Task: estimate the r2SCAN+U shifted to the HSE06 gap result for CoZrF6 (R-3m).
Answer: refractive index at long wavelengths 1.45, electronic permittivity 2.11, refractive index at 589 nm 1.46, birefringence at long wavelengths 0.004, birefringence at 589 nm 0.004 and Abbe number 60

Q: What does HSE06 give for Y6MoO12 (R-3)?
A: The calculated band gap is 3.65 eV.